Computed values

Pd4AgO8 in #12, (110)-oriented surface, 5.2 Å film by AM05 => work function Φ 6.18 eV
WMoS3Se in Pmc21, sheet, 3 layers by rVV10 (remark: doubtful) => ionization potential 5.78 eV
Ta2TiMo5 in #69 by PET-OMat-S (machine-learned potential) => volume 16.3 Å3/atom
TaSn2S3Se3 in P3m1, Br substituting for Se (site 1 of 3), 8.33% Br by rev-vdW-DF2 => mean density of states in a window of roughly ±0.4 eV centred on E_F 0.342 states/eV per atom